First-principles data

| compound | space group | case | method | remark | result |
|---|---|---|---|---|---|
| HfCu2 | P6/mmm | - | vdW-DF2 | - | density of states within about 0.4 eV of the Fermi level 0.541 states/eV per atom |
| Si2Te3 | P-31m | - | rev-vdW-DF2 | - | density of states within about 0.4 eV of the Fermi level 0.308 states/eV per atom |
| Ca2Al3Si4 | P21 | - | DFT-r2SCAN | - | density of states within about 0.4 eV of the Fermi level 0.330 states/eV per atom |
| Y4PtCu3 | Pmm2 | - | DFT-r2SCAN | - | density of states within about 0.4 eV of the Fermi level 0.712 states/eV per atom; shear modulus (Hill average) 23.37 GPa; Young's modulus (Hill average) 63.83 GPa; Poisson's ratio (Hill average) 0.365; longitudinal speed of sound in a polycrystal 3.945 km/s; transverse speed of sound in a polycrystal 1.817 km/s |
| Na2NiH4 | I4/mmm | Pd_Ni center, 1 out of 9 | DFT-HSE06 | - | density of states within about 0.4 eV of the Fermi level 0.127 states/eV per atom |
| Sn5Ge4Si3 | Cm | Bi_Sn center (next to 1 Ge and 3 Sn), 1 out of 15 | DFT-PBEsol | - | density of states within about 0.4 eV of the Fermi level 0.233 states/eV per atom |
| Fe2ZnAl | I-4m2 | Cd_Zn center, 1 out of 9 | DFT-r2SCAN | - | density of states within about 0.4 eV of the Fermi level 0.516 states/eV per atom; spin polarisation near the Fermi level -48.08 %; net spin moment of the cell 45.18 μB; largest spin moment on one atom 2.708 μB |
| GeSi3C3Sn | P1 | P_C center (site 6 of 6), 1 out of 12 | DFT (LDA) | - | density of states within about 0.4 eV of the Fermi level 0.166 states/eV per atom |
| fcc Ir | - | Mo_Ir center, 1 out of 27 | DFT-r2SCAN | - | density of states within about 0.4 eV of the Fermi level 0.781 states/eV per atom |
| ScAuGa | P-62m | Zn_Ga center, dopant: Zn, 11.1% | OFR2 | - | density of states within about 0.4 eV of the Fermi level 0.342 states/eV per atom |
| MoPd6Zn | P4/mmm | V_Zn⁰ center, 32-atom simulation cell | DFT-PBEsol | - | density of states within about 0.4 eV of the Fermi level 0.716 states/eV per atom |
| ordered LaP0.25Sb0.25As0.5 | Cmmm | - | DFT-r2SCAN | - | density of states within about 0.4 eV of the Fermi level 0.117 states/eV per atom; energy of mixing from La4PAs3 and La4PSb3 in the Cmmm structure 7.635 meV/atom |
| ScAg4 | I4/m | - | vdW-DF3-opt1 | - | density of states within about 0.4 eV of the Fermi level 0.338 states/eV per atom |
| Co2B | I4/mcm | Zr_Co center, 1 out of 16 | DFT-r2SCAN | - | density of states within about 0.4 eV of the Fermi level 0.638 states/eV per atom; spin polarisation near the Fermi level -50.53 %; net spin moment of the cell 17.02 μB; largest spin moment on one atom 1.637 μB |
| Zr3SnN | Cmcm | Ti_Sn center, 1 out of 6 | DFT-r2SCAN | - | density of states within about 0.4 eV of the Fermi level 0.551 states/eV per atom |
| Ti3Ru8Al5 | I4mm | - | DFT-PBEsol | - | density of states within about 0.4 eV of the Fermi level 0.683 states/eV per atom |
| Fe3Co5 | P3m1 | Au substituting for Co (site 1 of 5), 20% Au | DFT-PBEsol | - | density of states within about 0.4 eV of the Fermi level 1.289 states/eV per atom; spin polarisation near the Fermi level -42.58 %; largest spin moment on one atom 2.631 μB |
| FeCoNi4S8 | I-4m2 | Co_Ni⁰ center, 28-atom simulation cell | r²SCAN+rVV10 | - | density of states within about 0.4 eV of the Fermi level 0.496 states/eV per atom |
| Nb3AgHg | Fmm2 | - | BEEF-vdW | - | density of states within about 0.4 eV of the Fermi level 0.649 states/eV per atom; energy of mixing from Nb3Ag2 and Nb3Hg2 in the I4/mmm structure -15.59 meV/atom |
| ScFeCo2C | P4/mmm | - | OFR2 | - | density of states within about 0.4 eV of the Fermi level 0.525 states/eV per atom; spin polarisation near the Fermi level -17.36 %; largest spin moment on one atom 0.681 μB |
| Sn5Ge7 | Cm | - | HISS | - | density of states within about 0.4 eV of the Fermi level 0.027 states/eV per atom |
| Fr2CuF6 | Fm-3m | neutral F interstitial, 36-atom cell | DFT-PBEsol | doubtful: the cells may differ in a second way, such as a distortion that only some of them made, so their differences needn't come from the stated change | density of states within about 0.4 eV of the Fermi level 0.365 states/eV per atom |
| MnCo2InN | P2/m | Sn substituting for In, 1 in 6 | DFT-PBEsol | not the ground state; doubtful | density of states within about 0.4 eV of the Fermi level 0.889 states/eV per atom; spin polarisation near the Fermi level -22.38 %; net spin moment of the cell 7.635 μB; largest spin moment on one atom 2.001 μB |
| Bi3AsSe2 | C2/c | neutral Se vacancy (site 2 of 2), 36-atom cell | r²SCAN+SOC | doubtful: the cells may differ in a second way, such as a distortion that only some of them made, so their differences needn't come from the stated change | density of states within about 0.4 eV of the Fermi level 0.306 states/eV per atom |